Q: What does PBE+SOC give for Sc2BN3 in P-3m1 (remark: doubtful: the gap is so narrow that the bands may be crossed or inverted)?
A: The calculated min. direct gap is 1.598 eV.

Q: What does PBE give for KMgSb in P4/nmm (remark: without LO-TO splitting)?
A: The highest-frequency Γ mode without LO–TO splitting is 258 1/cm.

Q: What does revTPSS give for CaCdSn2 in P4/mmm?
A: The DOS within ~0.2 eV of EF is 0.387 states/eV per atom.

Task: estimate the EAM (force field) result for Ta6Co7 mu phase ([11-20]–[1-100] shear strain: +4.5%).
Answer: E_strain 5.197 meV/atom and shear stress τ 2.656 GPa